First-principles data

According to r2SCAN, the (210) surface plane of InHf$_6$Sb (Pm$\bar{3}$, #200) has a surface energy of 1.7 J/m².

According to r2SCAN, the (010) surface of TlPbZrTaO6 (Pmn21) has a surface energy of 1.0 J/m².

At the r2SCAN level, the (01$\bar{1}$4) surface plane of Al$_3$Tc$_3$Hf$_2$Sc$_4$ (P$\bar{3}$m1, #164) shows a surface energy of 1.9 J/m².

According to r²SCAN+rVV10, the (107) surface plane of ZrBiYO$_4$Cl$_2$ (I4mm, #107) has a surface energy of 0.8 J/m².